Formula, System, Functional, ⟨S²⟩ value at R = 1.3 Å, ⟨S²⟩ value at R = 1.4 Å, ⟨S²⟩ value at R = 1.5 Å, ⟨S²⟩ value at R = 1.6 Å, ⟨S²⟩ value at R = 1.8 Å, ⟨S²⟩ value at R = 2 Å
an isolated pair of neutral Ga and I atoms, "lowest electronic state found, spin-unrestricted", scalar-relativistic r2SCAN, 0.00, 0.00, 0.00, 0.00, 0.00, 0.00